First-principles data

GAM predicts that a (100) slab of tetragonal Li2AgAsS4 in I-42m (11.1-Å-thick slab) has an electron affinity (EA) of 4.53 eV.

DFT-LDA gives the (001) surface of BaCaPb in P4/nmm (8.4 Å film) an electron affinity (EA) of 2.07 eV.

r2SCAN meta-GGA predicts that a (010) slab of monoclinic K2HgCl4 (potassium mercury chloride) in C2/m (10.4-Å-thick slab) has an electron affinity (EA) of 4.18 eV.

rev-vdW-DF2 gives the (101) surface of Rb2TeCl2Br4 in I4/m (6.1 Å film) an electron affinity (EA) of 3.93 eV.

HSE06 hybrid DFT predicts that a (10-10) slab of trigonal SrSn2Se3 (strontium tin selenide) in P-3m1 (3.7-Å-thick slab) has an electron affinity (EA) of 3.91 eV.

DFT-LDA gives a (110) slab of rock-salt AgBr in Fm-3m (14.0-Å-thick slab) an electron affinity (EA) of 5.31 eV. Experiment gives AgBr (Fm-3m) an electron affinity of 3.5 eV.

r2SCAN meta-GGA gives a (001) film of CsLiPbSe2 (cesium lithium lead selenide) (ca. 10 Å thick, in the ordered crystal's own setting) an electron affinity (EA) of 2.07 eV.

revTPSS gives a sheet of W2S3Se in Pc (2 layers) (remark: doubtful) an electron affinity (EA) of 3.54 eV.

HSE06 hybrid DFT predicts that the (100) surface of Li2RaSiS4 in I-42m (6.6 Å film) has an electron affinity (EA) of 2.75 eV.

HSE06 hybrid DFT gives a (100) slab of tetragonal Fr2AgAuCl6 (francium silver gold chloride) in I4/mmm (7.2-Å-thick slab) an electron affinity (EA) of 4.62 eV.

r2SCAN meta-GGA predicts that a (110) slab of tetragonal ordered LiBr0.5I0.5 in I-42d (8.6-Å-thick slab) has an electron affinity (EA) of 1.73 eV.

HSE06 hybrid DFT gives a neutral vacant Se site (site 1 of 4) in a sheet of Mo3S2Se4 (simulation box of 27 atoms) (remark: doubtful) an electron affinity (EA) of 4.19 eV.